Calculated properties

adsorbate-free Mo (110) facet, Mg atom (bonded to 4 C, and to 3 Mo of the surface) of intact adsorbed MgCp2, θ = 0.89 nm⁻² / RPBE ΔSCF on r²SCAN+rVV10 geometries (remark: not checked against measurements; partly dissociated, with a bond stretched by over 18%) / core-level Mg 2p3/2 binding-energy shift (relative to Mg bonded to 10 C in gaseous MgCp2, after adding the adsorbate-free surface's work function): -2.31 eV
clean MgO(100), surface Mg atom (bonded to 5 O, and to F of the adsorbate; level with the adsorbate-free surface's top heavy atom) beside intact adsorbed XeF2, θ = 0.71 nm⁻² / PBEsol ΔSCF on r²SCAN+rVV10 geometries (remark: its lab check passed, but had no case like this; at best metastable, as a reacted form is lower) / core-level Mg 2p3/2 binding-energy shift (relative to the substrate's own line): 0.55 eV
hydroxylated α-cristobalite SiO₂(101) (single silanols, 4.9 OH/nm²), Mg atom (in C7H9MgO3; bonded to C, and to 3 O of the surface) of the adsorbed product of the step O-Mg(EtCp)* + O3 → O-Mg(EtCpO3)* (earlier: Mg(EtCp)2 binds at O-H and loses EtCp as EtCpH), θ = 0.61 nm⁻² / HSE06 ΔSCF on r²SCAN+rVV10 geometries (remark: not checked against measurements; the product may have lower forms) / core-level Mg 2p3/2 binding-energy shift (relative to Mg bonded to 10 C in gaseous Mg(EtCp)2): -0.16 eV
Ge(100)-(2×1), with one H on each dimer atom, Mg atom (in C5H5Mg; bonded to 5 C, and to Ge of the surface) of the adsorbed product of the step Ge-H* + MgCp2 → Ge-Mg(C5H5)* + CpH, coverage 0.78 per nm² / r²SCAN ΔSCF on r²SCAN+rVV10 geometries (remark: not checked against measurements; the product may have lower forms) / core-level Mg 2p3/2 binding-energy shift (relative to Mg bonded to 10 C in gaseous MgCp2): -1.30 eV / initial-state part of the Mg 2p3/2 shift (relative to Mg bonded to 10 C in gaseous MgCp2): 0.80 eV / final-state (screening) part of the Mg 2p3/2 shift (relative to Mg bonded to 10 C in gaseous MgCp2): -2.10 eV